compound  space group  case  method  remark  minimum eigenvalue of ΔP<sub>ij</sub> = P<sub>ij</sub>(saddle) − ⟨P<sub>ij</sub>(ground state)⟩, averaged over orientations, P being the elastic dipole tensor (positive for expansion) [eV]  intermediate principal value of the saddle-point elastic dipole tensor relative to the orientation-averaged ground state (positive = expansive) [eV]  max. principal value of the migration dipole tensor, transition state minus orientational average of the ground state (> 0 for expansion) [eV]
alpha-Al<sub>2</sub>O<sub>3</sub>  -  diffusion of the Be<sub>Al</sub>-Vac<sub>Al</sub> complex, path: the lowest for long-range travel within one plane, charge -4  DFT-r2SCAN  the pair may not be bound; a rival form or path lies close; not checked against measurements  -1.9  8.1  19.8
4H-SiC  -  migration of the Cr interstitial, path: the lowest for long-range travel within one plane, charge 0  DFT-HSE06  a change of spin could lower the barrier; the supercell may bias an open shell's anisotropy; a doubtful electronic state; not checked against measurements  -1.1  5.0  36.7
α-GaN  -  diffusion of the Sn<sub>Ga</sub>-Vac<sub>Ga</sub> complex, path: the lowest for long-range travel within one plane, charge -2  DFT-r2SCAN  a rival form or path lies close; not checked against measurements  -6.6  3.5  7.5
rock-salt ZrN  Fm-3m  migration of the He interstitial, path: the lowest for long-range travel  DFT-PBEsol  not checked against measurements  -6.2  8.5  10.1
Mo  Im-3m  Ge migration by the vacancy mechanism, path: the lowest for long-range travel, on Mo's site, paired with a vacancy of Mo  RPBE  the same calculation in PBEsol missed its lab check  -3.8  1.2  2.9
HfO2  Pca21  Ag migration by the interstitial mechanism, path: the lowest for long-range travel along one line, charge 0  DFT-r2SCAN  a rival form or path lies close; the supercell may bias an open shell's anisotropy; not checked against measurements  -4.4  8.1  8.7
fcc Ir  -  migration of the N interstitial, path: the lowest for long-range travel  DFT-r2SCAN  the same calculation in PBEsol missed its lab check  -7.8  5.7  5.7
2H-AlN  -  diffusion of the Ga<sub>Al</sub>-Vac<sub>Al</sub> complex, path: the lowest for long-range travel within one plane, charge -3  DFT-PBEsol  a rival form or path lies close; not checked against measurements  -13.6  -1.6  3.7